Computed values

Calculations on a single Pt adatom at an A step (with a square microfacet) of Ir(111) with transition-state theory on PBEsol with r2SCAN+rVV10's prefactor (remark: the same calculation in r2SCAN+rVV10 missed its lab check on barriers) yield a ledge-diffusion hop rate per path along the step bottom at 25 °C of 0.0015 s⁻¹, a ledge-diffusion hop rate per path along the step bottom at 100 °C of 1.9 s⁻¹, a ledge-diffusion hop rate per path along the step bottom at 250 °C of 6300 s⁻¹ and a ledge-diffusion hop rate per path along the step bottom at 400 °C of 570000 s⁻¹.
With transition-state theory on PBEsol, we obtain for a single Bi atom adsorbed at the B step edge (triangular microfacet) of Ru(0001) (remark: the same calculation in r2SCAN+rVV10 missed its lab check on barriers) a ledge-diffusion hop rate per path along the step bottom at 25 °C of 12000 s⁻¹, a ledge-diffusion hop rate per path along the step bottom at 100 °C of 490000 s⁻¹, a ledge-diffusion hop rate per path along the step bottom at 250 °C of 3.3e+07 s⁻¹ and a ledge-diffusion hop rate per path along the step bottom at 400 °C of 3.4e+08 s⁻¹.